Within transition-state theory on HSE06-D3(BJ)//r²SCAN+rVV10 with a CCSD(T) cluster correction, the reaction O-H* + ZnMe2 → O-ZnMe* + CH4 (first ligand exchange) on α-cristobalite SiO2(101) with 4.9 single silanols per nm² (1.63 nm² cell) (remark: r2SCAN+rVV10 missed its lab check on barriers) is found to have a decadic logarithm of the rate of passage over the barrier (s⁻¹ per empty site) starting from gas at 1 Torr and 100 °C of 0.9, a decadic logarithm of the rate of passage over the barrier (s⁻¹ per empty site) starting from gas at 1 Torr and 200 °C of 0.9, a decadic logarithm of the rate of passage over the barrier (s⁻¹ per empty site) starting from gas at 1 Torr and 300 °C of 1.0, a decadic logarithm of the rate of passage over the barrier (s⁻¹ per empty site) starting from gas at 1 Torr and 400 °C of 1.0, a log_10 k(100 °C) for barrier crossing by the adsorbed reactant (k in s⁻¹) of 4.7 and a log_10 k(200 °C) for barrier crossing by the adsorbed reactant (k in s⁻¹) of 6.3.
Sb substituting for Ga in cubic ordered Ga₀.₇₅Al₀.₂₅P (space group No. 215) (atomically ordered alloy) was studied in G₀W₀@r²SCAN + r²SCAN relaxation energies (remark: not converged with the cell's size; not checked against measurements), where its (2+/+) double donor level above the valence band equals 1.15 eV and its (+/0) donor level above the valence band equals 1.57 eV.